Computed values

monoclinic AgMg$_{11}$La (space group C2/m) was studied in r²SCAN, where its elastic constant (C46) equals 0.2 GPa.
Within r²SCAN, monoclinic ZnMg$_{3}$Y (space group P2$_{1}$/m) is found to have an elastic constant (C46) of -3.8 GPa.
Within r²SCAN, Y6ScIn (space group P4/mmm) is found to have an elastic constant (C11) of 69.8 GPa, an elastic constant (C12) of 33.6 GPa, an elastic constant (C13) of 34.0 GPa, an elastic constant (C33) of 70.4 GPa, an elastic constant (C44) of 36.8 GPa and an elastic constant (C66) of 31.1 GPa.
Within r²SCAN, monoclinic VFe$_{2}$Te$_{4}$ (space group C2/m) is found to have an elastic constant (C46) of 12.7 GPa.
Within r²SCAN, monoclinic Ir$_{3}$Rh$_{4}$Fe$_{2}$ (space group C2/m) is found to have an elastic constant (C46) of 2.2 GPa.
NaLiSi2O5·2H2O (space group C2/c) was studied in r²SCAN, where its elastic constant (C46) equals -12.7 GPa.
Within r²SCAN, orthorhombic Ti$_{5}$Te (space group Cmmm) is found to have an elastic constant (C44) of 69.1 GPa, an elastic constant (C55) of 106 GPa and an elastic constant (C66) of 51.7 GPa.
CsCaVO4 (space group P21/m) was studied in r²SCAN (remark: elastically unstable), where its elastic constant (C11) equals 87.8 GPa, its elastic constant (C12) equals 12.9 GPa, its elastic constant (C13) equals 18.7 GPa, its elastic constant (C22) equals 49.3 GPa, its elastic constant (C23) equals 15.9 GPa and its elastic constant (C33) equals 58.7 GPa.
Within r²SCAN, rhombohedral Ir$_{3}$Se$_{8}$ (space group R$\bar{3}$) is found to have an elastic constant (C11) of 175 GPa, an elastic constant (C12) of 50.9 GPa, an elastic constant (C13) of 66.5 GPa, an elastic constant (C33) of 150 GPa, an elastic constant (C44) of 81.1 GPa and an elastic constant (C14) of 17.0 GPa.
triclinic WSb$_{2}$O$_{6}$ (space group P$\bar{1}$) was studied in r²SCAN, where its elastic constant (C11) equals 97.7 GPa, its elastic constant (C12) equals 39.1 GPa, its elastic constant (C13) equals 21.9 GPa, its elastic constant (C22) equals 93.0 GPa, its elastic constant (C23) equals 27.5 GPa and its elastic constant (C33) equals 126 GPa.
Within r²SCAN, orthorhombic Cu$_{2}$Er$_{2}$O$_{5}$ (space group Pna2$_{1}$) is found to have an elastic constant (C44) of 52.7 GPa, an elastic constant (C55) of 75.9 GPa and an elastic constant (C66) of 35.8 GPa.
tetragonal Ba$_{4}$OF$_{6}$ (space group P4$_{2}$/nmc) was studied in r²SCAN, where its elastic constant (C11) equals 84.0 GPa, its elastic constant (C12) equals 39.7 GPa, its elastic constant (C13) equals 45.5 GPa, its elastic constant (C33) equals 80.2 GPa, its elastic constant (C44) equals 23.6 GPa and its elastic constant (C66) equals 18.4 GPa.